First-principles data

Ti2CSb in R-3m was studied in DFT-LDA, where its DOS within ~0.2 eV of EF equals 0.831 states/eV per atom and its ⟨vF⟩ equals 3.842 10⁵ m/s. CaPdAlGe in R3m was studied in r2SCAN meta-GGA, where its DOS within ~0.2 eV of EF equals 0.509 states/eV per atom, its ⟨vF⟩ equals 5.190 10⁵ m/s, its directionally averaged bare plasma frequency equals 4.702 eV, its ab-plane unscreened plasma frequency equals 4.913 eV, its bare c-axis plasma frequency ωp,c equals 4.248 eV and its ρ0λ averaged over transport directions equals 13.64 10⁻¹⁶ Ω m². Within DFT-LDA, MgYCu2 in Fm-3m is found to have a DOS within ~0.2 eV of EF of 0.793 states/eV per atom and a ⟨vF⟩ of 4.592 10⁵ m/s. Mg2RuIn in P63/mmc was studied in vdW-DF-cx, where its DOS within ~0.2 eV of EF equals 0.544 states/eV per atom.